Task: estimate the r²SCAN result for tetragonal H2 Na1 Pd2 (space group No. 139).
Answer: formation energy -0.16 eV/atom

Task: estimate the r2SCAN, from the optical spectrum result for SrBiI (space group P4/nmm).
Answer: plasma energy of the free electrons 5.06 eV

Task: estimate the r²SCAN result for orthorhombic Na2 Rb1 (space group No. 74).
Answer: resistivity at 300 K of a square wire 8 nm wide in r2SCAN 46.7 μΩ cm

Task: estimate the r2SCAN with the coupling to phonons result for orthorhombic Au2 Pd1 (space group No. 71).
Answer: Sommerfeld coefficient γ in r2SCAN 2.30 mJ/(mol K²)

Task: estimate the r²SCAN result for orthorhombic Cs2 O2 (space group No. 64).
Answer: net magnetic moment 0.00 μB/atom

Task: estimate the r2SCAN+rVV10 result for monoclinic Hg1 O4 Zn3 (space group No. 5).
Answer: formation energy -1.32 eV/atom

Q: What does r²SCAN give for tetragonal Au1 In1 Ti2 (space group No. 139)?
A: The density is 9.45 g/cm³, the cohesive energy is 4.20 eV/atom and the states at Fermi level is 0.646 per eV per atom.

Q: What does r2SCAN+rVV10 give for triclinic Br2 Nb1 Se2 (space group No. 2)?
A: The density is 5.23 g/cm³, the energy above competing phases is -17 meV/atom and the cohesive energy is 3.93 eV/atom.

Q: What does r²SCAN give for hexagonal Bi1 In1 Tl1 (space group No. 194)?
A: The volume is 30.1 Å³/atom.

Q: What does r2SCAN+rVV10 give for tetragonal Cd7 Cl2 Se6 (space group No. 115)?
A: The mean electron effective mass is 0.14 m_e.

Task: estimate the HSE result for rhombohedral Al2 As2 Ca1 (space group No. 166).
Answer: calculated band gap 0.73 eV

Q: What does r²SCAN give for orthorhombic Ge1 H3 Rh1 Y2 (space group No. 38)?
A: The volume is 13.6 Å³/atom.